Simulation summary

bare W(110), surface W atom (bonded to 10 W, and to N of the adsorbate; 0.2 Å above the adsorbate-free surface's top heavy atom; one of 3 alike) beside reacted Mo(NtBu)2(NMe2)2 (split into C10H24MoN3 (on W) and C2H6N (on W)), coverage 0.67 per nm² by r2SCAN+rVV10 (remark: other products may be lower) => d_min(W–W) 2.69 Å, maximum W–W bond length 3.24 Å, W–N bond length to the adsorbate 2.13 Å